First-principles data

a-InGaZnO4 cooled at a rate of 3 × 10¹² K/s, O atom (bonded to 1 In and 2 Ga; 3.27 Å from the defect) at an O vacancy holding one H (charge -1; as H on metal; the missing O was bonded to 2 In and 1 Zn; nearest metals In at 1.8 Å, In at 1.8 Å, Zn at 2.0 Å, Ga at 3.0 Å and Ga at 3.4 Å)
functional: r²SCAN
remark: not checked against measurements; a learned potential made the glass; metals trap two of the electrons, and in HSE06 such forms are almost never as stable as charge +1; without the cell's charged background, about 0.2 eV higher per unit of positive charge; with the core hole its sign may differ
initial-state O 1s binding-energy shift (relative to its element's mean in the defect-free film): -0.27 eV
initial-state O 1s binding-energy shift (relative to the same atom without the defect): -0.19 eV

α-cristobalite SiO2(101) surface with a coverage of 4.9 F/nm², etch step (*O)3SiF + HF(g) + H2O(g) → (*O)2SiF2 + *OH + H2O(g) (HF breaking the Si-O back bond, with H2O as the proton's relay), cell area 1.63 nm²
functional: RPBE//r²SCAN+rVV10
remark: r2SCAN+rVV10 missed its lab check on barriers; a lower path may exist
activation barrier (from the adsorbed state): 1.22 eV
transition-state energy (relative to the separated reactants): 0.91 eV
reverse barrier (from the adsorbed products): 0.50 eV